r2SCAN meta-GGA gives NaHf$_2$N$_3$ (sodium hafnium nitride) in Cmc2$_1$ a crystal density of 7.41 g/cm^3 and an atomization energy per atom of 6.20 eV atom⁻¹.
HSE06 hybrid DFT gives Ca$_2$OsH$_6$ (calcium osmium hydride) in Fm-3m a theoretical bandgap of 4.00 eV.
GW (G₀W₀@r²SCAN) predicts that LiOH·H$_2$O in C2/m has a theoretical bandgap of 8.82 eV.
r²SCANh predicts that HfSnO$_4$ (hafnium tin oxide) in I4$_1$/a has a heat of formation of -2.76 eV atom⁻¹.
r2SCAN meta-GGA predicts that Y$_4$Se$_5$S in Pmc2$_1$ has a heat of formation of -2.21 eV atom⁻¹.
HSE06 hybrid DFT gives KErTe$_2$ (potassium erbium telluride) in R-3m (remark: 4f levels left out) a theoretical lowest direct bandgap of 3.12 eV.
Measurements on LiI (Fm-3m) find a cohesive energy of 536.62 kJ/mol, or 2.7808 eV per atom (298.15 K, atomisation enthalpy at 298 K). Measurements on LiI (NaCl structure, Fm-3m) find a density of 4.061 g/cm³ (298 K, X-ray density, X-ray diffraction). GGA-PBE gives LiI (lithium iodide) in C2/c a crystal density of 2.83 g/cm^3 and an atomization energy per atom of 2.67 eV atom⁻¹.
GGA-PBE predicts that Tl$_2$PtI$_6$ (thallium platinum iodide) in P4/mnc (compare: mixture) has a volume per atom (PBE) of 38.88 Å3/atom and a PBE formation energy of -0.393 eV atom⁻¹.
r2SCAN meta-GGA gives Eu$_2$ZnTiO$_6$ (europium zinc titanium oxide) in R3 a V/N of 12.1 Å3/atom.
r²SCAN+U+rVV10 gives LaNiO$_3$ (lanthanum nickel oxide) in R-3c a maximum magnetic moment on an individual atom of 1.21 μ_B, a saturation magnetization of 0.21 T, an abs(P(E$_F$)) of 100 % and a magnetic energy difference ΔE = E$_{other}$ − E$_{FM}$ (lowest-energy other order) of 42 meV per magnetic atom.
r2SCAN meta-GGA predicts that EuSO$_4$ (europous sulfate) in P2$_1$/m has a theoretical lowest direct bandgap of 1.90 eV.
GGA-PBE gives Be$_3$La$_2$Si$_3$N$_8$ in P3 a crystal density of 4.30 g/cm^3, an energy relative to the most stable decomposition products of 12 meV/atom and an atomization energy per atom of 5.95 eV atom⁻¹.